DFT results

Formula & Space group & System & Functional & Calculated lowest direct bandgap [eV] \\
\hline
trigonal ordered Ga$_{0.875}$Al$_{0.125}$S & P3m1 & -1% uniaxial strain along [11-20] & r²SCAN+D3(BJ) & 2.346 \\